Simulation summary

Crystal & Symmetry & System & Theory & Result \\
\hline
TiIn & P4/mmm, tetragonal & - & PET-OMat-S (machine-learned potential) & lowest optical phonon at the zone centre (negative if imaginary) 160.7 cm⁻¹ \\
Au4PbSnP4 & Amm2, orthorhombic & under 2 GPa & DFT-PBE & density of states at the Fermi level 0.344 states/eV per atom \\